AgCo$_6$Ni [P4/mmm] by DFT-PBEsol → density of states within about 0.2 eV of the Fermi level 1.188 states/eV per atom, spin polarisation near the Fermi level -74.95 %, largest spin moment on one atom 1.669 μB, magnetocrystalline anisotropy (positive for an easy axis) -0.032 meV/atom, magnetocrystalline anisotropy per volume (positive for an easy axis) -0.455 MJ/m³, orbital moment of the most magnetic element 0.082 μB
Ti$_3$SSe$_3$Te$_2$ [P3m1] by N12-SX → density of states within about 0.2 eV of the Fermi level 0.221 states/eV per atom
Zr2CoNiPb2 [P-4m2] by DFT (r2SCAN) → density of states within about 0.2 eV of the Fermi level 0.528 states/eV per atom, spin polarisation near the Fermi level -79.21 %, shear modulus (Hill average) 60.55 GPa, Young's modulus (Hill average) 154.8 GPa, elastic constant C11 193.4 GPa, elastic constant C12 88.92 GPa
Cu$_5$Ir$_2$ [R$\bar{3}$m], using the Co$_2$Cu$_5$ cell parameters by optPBE-vdW → density of states within about 0.2 eV of the Fermi level 0.510 states/eV per atom
ordered LuW$_{0.5}$Mo$_{0.5}$ [P4mm], using the Sc$_2$WMo cell parameters by BEEF-vdW → density of states within about 0.2 eV of the Fermi level 0.763 states/eV per atom, mean Fermi velocity 3.700 10⁵ m/s
ScAuTe2 [R-3m], on the lattice of ScInTe2 by hybrid DFT (HSE06) → density of states within about 0.2 eV of the Fermi level 0.053 states/eV per atom
Pt4NiCu3 [P4/mmm], +3% uniaxial strain along [100], other dimensions held by DFT-PBEsol → density of states within about 0.2 eV of the Fermi level 0.964 states/eV per atom, spin polarisation near the Fermi level -27.70 %, largest spin moment on one atom 0.818 μB, energy relative to the unstrained cell 10.73 meV/atom, uniaxial stress, positive in tension 8.731 GPa
LuZrBi [P4/nmm] by WC → density of states within about 0.2 eV of the Fermi level 0.827 states/eV per atom
PbAg$_8$ [I4/mmm] by OFR2 (remark: doubtful) → density of states within about 0.2 eV of the Fermi level 0.231 states/eV per atom
Ca2Zn5Al2 [P4/mmm] by optB88-vdW (remark: doubtful) → density of states within about 0.2 eV of the Fermi level 0.446 states/eV per atom
La2CuSn6 [Amm2], +3% biaxial strain in the (001) plane, other dimensions held by vdW-DF-C09 → density of states within about 0.2 eV of the Fermi level 0.323 states/eV per atom
BaIrF$_6$ (barium hexafluoroiridate(IV)) [R$\bar{3}$m] by DFT (LDA) → density of states within about 0.2 eV of the Fermi level 0.932 states/eV per atom, spin polarisation near the Fermi level -93.75 %, largest spin moment on one atom 0.649 μB
SnCu$_6$ [R$\bar{3}$m], +0.75% (10$\bar{1}$0) biaxial strain by AM05 → density of states within about 0.2 eV of the Fermi level 0.296 states/eV per atom
AlPt [R$\bar{3}$m] by r2SCAN+rVV10 → density of states within about 0.2 eV of the Fermi level 0.338 states/eV per atom, mean Fermi velocity 8.891 10⁵ m/s
Zr$_2$S$_3$ [C2/m], -2.25% uniaxial deformation along [100] by AM05 → density of states within about 0.2 eV of the Fermi level 0.463 states/eV per atom
YFe2Ge2 [I4/mmm] by MVS → density of states within about 0.2 eV of the Fermi level 0.672 states/eV per atom, spin polarisation near the Fermi level -53.46 %, largest spin moment on one atom 2.595 μB